First-principles data

r2SCAN+rVV10 gives Al0.56Zr0.39Hf0.05O1.72 glass (remark: a learned potential made the glass) a dielectric constant (electronic part) of 3.64 and an εs of 13.9.

r2SCAN+rVV10 predicts that Sn0.76Mg0.19Ga0.05O1.79 glass (remark: a learned potential made the glass) has a dielectric constant (electronic part) of 4.05 and an εs of 14.1.